DFT results

With r2SCAN+rVV10 with HSE06 band edges, we obtain for an aluminum-on-silicon substitution (AlSi) in CdSiSb₂ (I4̄2d) (at the chemical potential limit most favorable to the defect) a formation energy (EF = Eg/2) of -0.26 eV.

Calculations on EuOI (P4/nmm) with r2SCAN+rVV10 yield a calculated SOC-corrected band gap of 0.00 eV.